DFT results

We ran r²SCAN on ScPtIn (space group P-62m) and found that its shear modulus of elasticity is 36 GPa and its Young's modulus is 99 GPa.